CoHPO₃·H₂O [Pmn2₁] by r2SCAN+U+rVV10 => ΔHf -1.45 eV atom⁻¹
monoclinic Cu₂SiS₃ by DFT-r2SCAN => ΔHf -0.55 eV atom⁻¹
Pa₄CuTl₁₁F₃₂ [C2] by PBE0 => ΔHf -2.95 eV atom⁻¹
ZrLi₂I₆ [P4₂/mnm] by HSEsol => ΔHf -1.16 eV atom⁻¹
Ni₄Co [I4/m] by DFT-r2SCAN => ΔHf 0.01 eV atom⁻¹
Cs2GeSe3 [C2/m] by r2SCAN+rVV10 => ΔHf -1.07 eV atom⁻¹
Y6Ni16Si7 [Fm-3m] by DFT-r2SCAN => ΔHf -0.66 eV atom⁻¹
MgSeO₄·3H₂O [P2₁3] by DFT-r2SCAN => ΔHf -1.25 eV atom⁻¹
Zn3Ga2Ge3As8 [P-4] by r2SCAN+rVV10 => ΔHf -0.27 eV atom⁻¹
Pd₁₀LaCa₁₀F₆₃ [P3] by DFT-PBEsol => ΔHf -2.38 eV atom⁻¹
Ba3SnTe4 [Cmm2] by DFT-HSE06 => ΔHf -1.56 eV atom⁻¹
Zn₄Pd₄NiCa [P4/m] by DFT-r2SCAN => ΔHf -0.47 eV atom⁻¹
Zn8(NH2)3(OH)2F11 [P1] by DFT-HSE06 => ΔHf -1.61 eV atom⁻¹
SnIn₂Te [I4̄2d] by r2SCAN+rVV10 => ΔHf -0.20 eV atom⁻¹
Ti2MoTe2S4 [R-3m] by r2SCAN+rVV10 => ΔHf -1.11 eV atom⁻¹
PmCeN₂ [R3̄m] by DFT-r2SCAN => ΔHf -1.70 eV atom⁻¹
KBa2Cr4P4 [I4mm] by r2SCAN+rVV10 => ΔHf -0.72 eV atom⁻¹
Ga₂Zn₂S₅ [C2] by DFT-r2SCAN => ΔHf -0.89 eV atom⁻¹
Ir₂Mn₄KAs₂ [P4/mmm] by DFT-r2SCAN => ΔHf -0.52 eV atom⁻¹
NdCoSi [I41md] by r2SCAN+rVV10 => ΔHf -0.52 eV atom⁻¹
MgSiO3 [P-1] by DFT-r2SCAN => ΔHf -3.03 eV atom⁻¹; vs experiment: MgSiO3 (enstatite, Pbca): formation enthalpy = -1550 kJ/mol (298 K)
GaNiTa [Cmcm] by DFT-r2SCAN => ΔHf -0.39 eV atom⁻¹
normal spinel magnesium orthostannate by HSEsol => ΔHf -2.38 eV atom⁻¹
Pt₂₄Mn₇La [Pm3̄m] by DFT-r2SCAN => ΔHf -0.52 eV atom⁻¹